CrSi2 (P6_222), C40 structure, in tension along [2-1-10], other stresses relaxed by r²SCAN → volume change at 1% tensile strain 0.7 %, volume change at 2.5% tensile strain 1.7 %, volume change at 5% tensile strain 3.5 %, volume change at 7.5% tensile strain 5.3 %, volume change at 10% tensile strain 7.2 %, volume change at 12.5% tensile strain 9.1 %
Nb4N3 (I4/mmm), interstitial O, most stable site, O takes a site of N and pushes that atom out, O next to 6 Nb, host N displaced off the lattice sites by r²SCAN → d_min(O-Nb) 2.25 Å, d(O–V_N) with the vacancy at the nearest ideal N site 0.06 Å
Hf (P63/mmc), Ti migration by the vacancy mechanism, on Hf's site, paired with a vacancy of Hf by PBEsol on r²SCAN geometries (remark: not checked against measurements) → migration barrier in all three dimensions 0.99 eV, highest saddle-point energy for solute jumps, relative to the most stable solute–vacancy pair 1.00 eV, impurity–vacancy binding energy (positive if attractive) 0.01 eV
amorphous CaMgSi2O6, reaction Ca-O + HF → Ca-F + H-O of one molecule with one Ca-O bond, at one 2.36 Å bond picked as typical, with the attacked Ca bonded to 6 O, and the leaving O to 1 Si, 1 Mg and 1 Ca at angles of 104° and 129° to the bond by rev-vdW-DF2 on r²SCAN+rVV10 geometries (remark: not checked against measurements; a learned potential made the glass; other bonds change too; the search is unsure in glasses with a metal) → pre-reaction complex (PRC) formation energy from the free gas molecule and the empty glass host -0.50 eV
C (Fd-3m), Al on C's site next to Sn on C's site, charge 0, spin 1/2, about Cs symmetry, nucleus: Al with 9 C at 1.76 to 2.25 Å and 1 Sn at 2.32 Å, part of the defect, 1.76 Å from the atom with the most spin by HSE06 → e²qQ/h of ²⁷Al -13.2 MHz, ηQ 0.17, N↑ − N↓ in the atom's Voronoi cell 0.021 electrons, integrated s spin density inside the atomic PAW sphere -0.005 electrons, p-orbital spin population in the atom's PAW sphere 0.015 electrons, d contribution to the site's PAW-sphere spin magnetisation 0.023 electrons
vacancy-compensated In-doped Pca2₁ ZrO2, In on 6.25% of cation sites and vacancies on 1.56% of O sites, (111) film at +2% biaxial strain, one quasi-random Zr30In2O63 cell, uniform polarization reversal with the polar and spacer layers swapping roles by GGA-PBEsol (remark: not checked against measurements) → polarization reversal barrier 25.1 meV per formula unit, relative energy of the reversed state (initial state = 0, dopants not redistributed) 6.4 meV per formula unit, switched charge density along c divided by two (Ps) 44.8 μC cm⁻²
the product complex of the gas-phase abstraction RuOF4 + GeH3 → RuOF3 + GeH3F, doublet by ωB97X-D3(BJ) → d(Ru–F) for the bond broken by the reaction 2.18 Å, Ru-F Mayer bond order (bond broken by the reaction) 0.25, distance between the Ge and F atoms that become bonded in the reaction 1.81 Å, Ge–F Mayer BO (bond made in the reaction) 0.67
adsorbate-free Co (0001) facet, surface Co atom (bonded to H and 9 Co; level with the adsorbate-free surface's top heavy atom; one of 2 alike) beside the adsorbed product of the step NH3 → NH2* + H* (NH3 dissociates at a bond to H), coverage 1.19 per nm² by r²SCAN ΔSCF on r²SCAN+rVV10 geometries (remark: its calibration, in a metal, may not carry over; the product may have lower forms; about the mean of a spin-split line) → Co 2p3/2 core-level binding energy relative to EF (calibrated against one experimental peak) 778.37 eV